First-principles data

At the PBEsol level, RuIr2Co2 (space group I4/mmm) shows a volume of 12.5 Å³ per atom.